Within r2SCAN+rVV10, a freestanding (101)-oriented tetragonal ZrO2 (P42/nmc) thin film with a thickness of 6 cation layers (indexed to lattice parameters 3.6, 3.6 and 5.2 Å, clean slab, each 45 Å² surface cell containing 1 O vacancy and 2 Gd on outermost-layer Zr sites) (remark: not checked against measurements) is found to have a ΔE_sol (host + bixbyite Gd2O3 → doped host + monoclinic ZrO2) of -0.738 eV per Gd and a change in vacuum-level offset upon doping (face nearer the dopants minus far face) of -0.13 eV.

Within r2SCAN on r2SCAN+rVV10 geometries, a freestanding (101)-oriented tetragonal HfO2 (P42/nmc) thin film with a thickness of 6 cation layers (indexed to lattice parameters 3.6, 3.6 and 5.2 Å, clean slab, each 45 Å² surface cell containing 1 O vacancy and 2 Gd on outermost-layer Hf sites) (remark: not checked against measurements; the doped film is only metastable) is found to have a ΔE_sol (host + bixbyite Gd2O3 → doped host + monoclinic HfO2) of -0.971 eV per Gd and a change in vacuum-level offset upon doping (face nearer the dopants minus far face) of -0.14 eV.